Computed values

[HSE06+D3] BeTe₄SeO₁₀F₄ [Pm, #6]: formation energy = -1.41 eV/atom
[PBEsol+DMFT at 600 K] Ba₂LaNb₅O₁₅ [P4/mbm, #127]: magnetic ions' share of the states at the poorer edge of the gap by DMFT, taken as 0 if there is no gap or a wide band sets it = 0.00 %